{"compound": "ScAl3N4", "space_group": "Amm2", "system": "+2% biaxial strain in the (010) plane, other dimensions held", "method": "DFT (r2SCAN)", "strain energy [meV/atom]": 11.87, "direction-averaged in-plane stress σ_ip (positive for tension) [GPa]": 8.293}
{"compound": "dehydroxylated pyrophyllite (Al2Si4O11)", "method": "SevenNet-l3i5+D3(BJ) (machine-learned potential)", "remark": "without LO-TO splitting", "highest-frequency Γ mode without LO–TO splitting [1/cm]": 1104}